Formula & Symmetry & Case & Theory & Remark & Result \\
\hline
bismuth(III) telluride & No. 164 & conduction-band electrons & r2SCAN with spin–orbit coupling & The undoped crystal's own electrons and holes change the coefficient by 10 μV/K or more up to 10¹⁸ per cm³ at 300 K, up to 10¹⁹ at 600 K and up to 10²⁰ at 900 K, and the second set's often at heavier doping and lower temperature too. Those values hang on the gap, and on giving electrons and holes the same relaxation time. r2SCAN usually makes a gap too narrow. HSE06 gives these bands a gap of 0.11 eV & Seebeck coefficient at 900 K (doping 1e+18 per cm³) -26 μV/K \\
ruthenium aluminum boride Ru$_4$Al$_3$B$_2$ & No. 123 & mobile holes (h⁺) & r2SCAN with spin–orbit coupling & The undoped crystal's own electrons and holes change the coefficient by 10 μV/K or more up to 10²¹ per cm³ at 300 K, up to 10²¹ at 600 K and up to 10²¹ at 900 K, and the second set's often at heavier doping and lower temperature too. Those values hang on the overlap, and on giving electrons and holes the same relaxation time. r2SCAN can close a real gap. HSE06 gives these bands no gap & Seebeck coefficient at 900 K (doping 1e+18 per cm³) 8 μV/K; Seebeck coefficient at 900 K (doping 1e+19 per cm³) 8 μV/K; Seebeck coefficient at 900 K (doping 1e+20 per cm³) 8 μV/K; Seebeck coefficient at 900 K (doping 1e+21 per cm³) 8 μV/K \\
BiCuO2 & C2/m & holes & HSE06 with spin–orbit coupling & - & Seebeck coefficient at 900 K (doping 1e+18 per cm³) 825 μV/K; Seebeck coefficient at 900 K (doping 1e+19 per cm³) 627 μV/K; Seebeck coefficient at 900 K (doping 1e+20 per cm³) 429 μV/K; Seebeck coefficient at 900 K (doping 1e+21 per cm³) 231 μV/K \\
zinc(II) sulfide & No. 156 & conduction-band electrons & r2SCAN with spin–orbit coupling & - & Seebeck coefficient at 900 K (doping 1e+18 per cm³) -431 μV/K; Seebeck coefficient at 900 K (doping 1e+20 per cm³) -86 μV/K \\
cesium copper zirconium selenide CsCuZrSe$_3$ & No. 63 & mobile holes (h⁺) & r2SCAN with spin–orbit coupling & The undoped crystal's own electrons and holes change the coefficient by 10 μV/K or more up to 10¹⁹ per cm³ at 600 K and up to 10¹⁹ at 900 K, and the second set's often at heavier doping and lower temperature too. Those values hang on the gap, and on giving electrons and holes the same relaxation time. r2SCAN usually makes a gap too narrow. HSE06 gives these bands a gap of 0.95 eV & Seebeck coefficient at 900 K (doping 1e+18 per cm³) 27 μV/K \\
petedunnite (CaO$_6$Si$_2$Zn) & - & mobile holes (h⁺) & HSE06 with spin–orbit coupling & - & Seebeck coefficient at 900 K (doping 1e+18 per cm³) 801 μV/K; Seebeck coefficient at 900 K (doping 1e+19 per cm³) 602 μV/K; Seebeck coefficient at 900 K (doping 1e+20 per cm³) 405 μV/K; Seebeck coefficient at 900 K (doping 1e+21 per cm³) 211 μV/K \\
InTeS & P21/c & holes & r2SCAN with spin–orbit coupling & The undoped crystal's own electrons and holes change the coefficient by 10 μV/K or more up to 10¹⁹ per cm³ at 300 K, up to 10²⁰ at 600 K and up to 10²⁰ at 900 K, and the second set's often at heavier doping and lower temperature too. Those values hang on the gap, and on giving electrons and holes the same relaxation time. r2SCAN usually makes a gap too narrow. HSE06 gives these bands a gap of 0.46 eV & Seebeck coefficient at 900 K (doping 1e+18 per cm³) 20 μV/K \\
dibarium silicide & No. 62 & mobile holes (h⁺) & r2SCAN with spin–orbit coupling & The undoped crystal's own electrons and holes change the coefficient by 10 μV/K or more up to 10¹⁸ per cm³ at 300 K, up to 10¹⁹ at 600 K and up to 10²⁰ at 900 K, and the second set's often at heavier doping and lower temperature too. Those values, of which some even have their sign reversed, hang on the gap, and on giving electrons and holes the same relaxation time. r2SCAN usually makes a gap too narrow. HSE06 gives these bands a gap of 0.32 eV & Seebeck coefficient at 900 K (doping 1e+18 per cm³) -27 μV/K; Seebeck coefficient at 900 K (doping 1e+19 per cm³) 15 μV/K \\